Simulation summary

compound & symmetry & functional & unit-cell edge length a [Å] & lattice parameter c [Å] & mass density [g/cm^3] & mean nearest-neighbour distance [Å] & minimum first-shell distance around O [Å] & distance from O to its farthest first-shell neighbor [Å] \\
\hline
rhombohedral CaAl$_2$HfO$_6$ & R32 & PBEsol & 5.218 & 12.51 & 6.222 & 1.935 & 1.858 & 2.042 \\